Simulation summary

## monoclinic HfO2, strontium–titanium complex (Sr_Hf–Ti_Hf), q = -1, S = 1/2, approximately C1 symmetry
DD-PBE0 on HSE06 geometries results
remark: this charge is never the stable one
net spin on all the Hf atoms: -0.02 electrons
net spin on all the O atoms: 1.03 electrons
net spin on all the Sr atoms: 0.01 electrons
net spin on all the Ti atoms: -0.02 electrons

## ordered Hf0.5Zr0.5O2 in Pc, lanthanum–scandium complex (La_Hf–Sc_Hf), spin-1/2 center of approximate C1 symmetry in the -1 charge state, polar o-phase, Hf and Zr ordered on alternate (001) planes
r²SCAN on HSE06 geometries results
remark: this charge is never the stable one
net spin on all the Hf atoms: -0.01 electrons
net spin on all the La atoms: 0.03 electrons
net spin on all the O atoms: 0.99 electrons
net spin on all the Sc atoms: -0.01 electrons
net spin on all the Zr atoms: -0.01 electrons